First-principles data

The APB on (110) in GaSb (gallium antimonide) (F-43m, cubic) (p = 2×10²⁰ cm⁻³) was studied in LDA on r2SCAN geometries (remark: not checked against measurements), where its fault energy equals 170 mJ/m².
Within ωB97M-V//ωB97X-D3(BJ), the gas-phase dissociation GeH2(vinyl)⁻ → GeH(vinyl) + H⁻ (remark: not checked against measurements) is found to have a dissociation energy at 0 K of 3.07 eV.
the Nb + Nb system (two neutral atoms in free space) (different orbitals for different spins, lowest state found) was studied in scalar-relativistic r2SCAN (remark: spin-contaminated, so the true ground state's may differ), where its net number of unpaired spins (0.45 Å apart) equals 0.00, its net number of unpaired spins (0.5 Å apart) equals 0.00 and its net number of unpaired spins (2 Å apart) equals 0.00.
Within LAK on r2SCAN geometries, an In atom (bonded to 5 O; to 6 O without the defect; 2.52 Å from the defect) at an O vacancy (charge +2; the missing O was bonded to 4 In; nearest metals In at 2.1 Å, In at 2.5 Å, In at 2.6 Å, In at 2.7 Å and Zn at 3.6 Å) in amorphous InGaZnO_x (In/Ga/Zn molar ratio 2/1/1) (remark: such values missed their lab check, which had only other elements; a learned potential made the glass) is found to have a quadrupole coupling C_Q of ¹¹⁵In of 319 MHz.
Within r2SCAN+rVV10, the 4-cation-layer free-standing (100) slab of NaCl-type MgO (Fm-3m) (clean slab) (remark: this method missed its lab check) is found to have a change from the bulk in the spacing between cation layers 1 and 2 (counted from the surface, mean of both faces) of -1.1 % and a change from the bulk in the spacing between cation layers 2 and 3 (counted from the surface, mean of both faces) of 0.5 %.
gaseous CH2CN (name: cyanomethyl radical) was studied in binary-encounter-Bethe (BEB) theory on Hartree-Fock orbitals with an ωB97M-V threshold (remark: not checked against measurements), where its total electron-impact ionization cross section at 100 eV equals 5.33 Å², its total electron-impact ionization cross section at 200 eV equals 4.36 Å², its total electron-impact ionization cross section at 500 eV equals 2.61 Å² and its total electron-impact ionization cross section at 1000 eV equals 1.60 Å².
Within r2SCAN+rVV10//rev-vdW-DF2, the reaction chain-C6* → 2 CCC* on Al/Ir-terminated IrAl(110) (chain-C6: a chain of bare carbon atoms) (remark: not checked against measurements) is found to have a reaction energy (each species adsorbed separately) of 0.67 eV.
An O atom (bonded to 2 In and 2 Zn; 3.71 Å from the defect) at an O vacancy (charge +2; the missing O was bonded to 1 In and 3 Zn; nearest metals In at 2.1 Å, Zn at 2.3 Å, Zn at 2.5 Å, Zn at 2.8 Å and Ga at 3.4 Å) in amorphous In-Ga-Zn oxide (In:Ga:Zn = 1:1:2) was studied in DFT (r2SCAN) (remark: not checked against measurements; a learned potential made the glass; without the cell's charged background, about 0.2 eV higher per unit of positive charge; with the core hole its sign may differ), where its initial-state O 1s binding-energy shift (relative to its element's mean in the defect-free film) equals 0.47 eV and its initial-state O 1s binding-energy shift (relative to the same atom without the defect) equals -0.04 eV.
a substrate-free HfO2 film with a thickness of 5 cation layers, cut parallel to the (111) plane of the polar Pca21 crystal (polar axis [001], H2O-covered surfaces (1 H2O/45 Å² each)) was studied in r2SCAN+rVV10 (remark: not checked against measurements; includes the effect of the field from its faces' net charge), where its excess energy per surface area (mean of both faces, relative to the crystal and free H2O at 0 K) equals 1.131 J/m² and its energy relative to the bulk monoclinic (P21/c) phase and free H2O at 0 K equals 361.8 meV per cation.
delta-gallium (R-3m, rhombohedral) (r2SCAN-optimized geometry) was studied in DFT (PBEsol), where its ballistic conductance per area (across the (0001) plane) equals 0.752 ×10¹⁵ S/m², its ballistic conductance per area (across the (10-10) plane) equals 0.723 ×10¹⁵ S/m², its ballistic conductance per area (across the (11-20) plane) equals 0.717 ×10¹⁵ S/m² and its ballistic conductance per area (across the (10-11) plane) equals 0.711 ×10¹⁵ S/m².
Within binary-encounter-Bethe (BEB) theory on Hartree-Fock orbitals with an ωB97M-V threshold, gaseous SH(NEtMe) (name: (ethylmethylamido)hydridosulfur) (remark: not checked against measurements) is found to have a total electron-impact ionization cross section at 10 eV of 0.213 Å², a total electron-impact ionization cross section at 12 eV of 0.823 Å², a total electron-impact ionization cross section at 15 eV of 2.08 Å², a total electron-impact ionization cross section at 20 eV of 5.08 Å², a total electron-impact ionization cross section at 30 eV of 9.59 Å² and a total electron-impact ionization cross section at 50 eV of 13.3 Å².
The reaction O-H* + MoO2Cl2 → O-MoO2Cl* + HCl at a full inhibitor layer of trimethoxy(phenyl)silane (bound by SiPh(OMe)3 + H* → SiC8H11O2* + CH4O; 2.1 per nm²), less one molecule per cell, on amorphous SiO2 with 4.1 OH per nm² (1.45 nm² cell) was studied in HSE06-D3(BJ)//r2SCAN+rVV10 (remark: not checked against measurements; one patch of a glass that a learned potential made; the reference layer relaxed to a lower form; the slab has a lower form), where its transition-state energy (relative to the separated reactants) equals -0.13 eV, its activation barrier (from the adsorbed state) equals 0.97 eV, its reaction energy (from the separated reactants to the adsorbed products) equals -0.45 eV and its reaction energy (from the separated reactants to the separated products) equals -0.10 eV.
the fourth transition state in the aqueous cleavage of the Ge-O bond of GeF3-OSiH3 (a cluster model of SiGe's oxide) by HCl (3 further explicit waters, etchant at 1 mol/L, its parts already together, associative path; at this point: H transfer) was studied in B3LYP-D4/C-PCM, where its Ge-O distance (bond to the leaving group) equals 2.072 Å and its magnitude of the imaginary frequency equals 509 cm-1.
a single Ti atom adsorbed on clean orthorhombic NiSi(010) (Pnma axes, b shortest) (incl. any reaction with the surface) was studied in r2SCAN+rVV10 (remark: this method missed its lab check; may include a change of the surface itself; it reacts with the surface, and a lower structure may well be missing; the thin slab distorts; the surface is metastable, as it has a lower form), where its binding energy against the free atom (positive if bound) equals 5.52 eV.
a periodic (110) heterostructure of alternating B1-phase MgO and BeO layers (alternating 1 and 1 cation planes, zero stress) was studied in HSE06 on r2SCAN+rVV10 geometries (remark: not checked against measurements; the rock-salt cell is probably only metastable), where its energy relative to 0.5 rock-salt MgO + 0.5 wurtzite BeO equals 459.2 meV per formula unit.
Within scalar-relativistic Hartree-Fock, a single gas-phase pair of neutral Si and Rh atoms (lowest potential curve found, separated-atom asymptote set to zero) (remark: not checked against measurements) is found to have an interaction energy (0.2 Å apart) of 11313.8 eV, an interaction energy (0.25 Å apart) of 6934.0 eV, an interaction energy (0.3 Å apart) of 4560.9 eV, an interaction energy (0.35 Å apart) of 3180.1 eV, an interaction energy (0.4 Å apart) of 2263.4 eV and an interaction energy (0.45 Å apart) of 1617.4 eV.